r²SCAN run on Ge4Ir3Mg2Ni (space group P-4m2) finished: density of states at the Fermi level with spin-orbit coupling = 0.41 per eV per atom
r²SCAN run on Ti2NiAs2 (space group P63/mmc) finished: ΔHf = -0.9 eV atom⁻¹
r²SCAN run on Mg2Si2Y (space group P4/mmm) finished: 4d-projected electron count per Y site in the occupied bands = 2.3, barycentre of the filled part of the Y 4d band referenced to the Fermi energy = -2.44 eV, 3p-projected electron count per Si site in the occupied bands = 3.6, barycentre of the filled part of the Si 3p band referenced to the Fermi energy = -3.21 eV
r²SCAN run on Cr2FeIr8 (space group C2/m) finished: ρλ along the worst axis = 19.2 ×10⁻¹⁶ Ω m²
r2SCAN+U run on CdV2O4 (space group I41/a) finished: bulk modulus = 173 GPa
r2SCAN+rVV10 run on La3Sc2Se7 (space group C2/m) finished: hyperbolic window width = 0.41 eV, avg. Im ε_inter for λ from 800 to 2500 nm = 3.6
r²SCAN run on CScY2Zn (space group P4/mmm) finished: imaginary dielectric function ε2 (interband only) at 3 eV = 12, imaginary dielectric function ε2 (interband only) at 5 eV = 5.8
r²SCAN run on F2H3K3O8S2 (space group C2) finished: effective mass mn* for electrons 15° away from the c axis = 0.57 m0, me* perpendicular to that axis = 0.55 m0